Computed values

ordered Mg0.5Zn0.5O in Pmc21, Ru dopant on a Mg site (RuMg), alloy with an ordered atomic arrangement by HSE06 hybrid DFT => shortest Ru–O bond length, q = +3 1.77 angstrom, magnitude of the Ru displacement from its lattice site for defect charge +3 0.36 angstrom, shortest Ru–O bond length, q = +2 1.87 angstrom, magnitude of the Ru displacement from its lattice site for defect charge +2 0.29 angstrom, shortest Ru–O bond length, q = +1 2.04 angstrom, magnitude of the Ru displacement from its lattice site for defect charge +1 0.01 angstrom